First-principles data

## YRh3C in Pm-3m
r²SCAN results
volume-specific absorption cross-section σ_abs/V of a small sphere in H₂O (400–700 nm): 11 μm²/μm³
volume-specific absorption cross-section σ_abs/V of a small sphere in H₂O (700–1350 nm): 3.6 μm²/μm³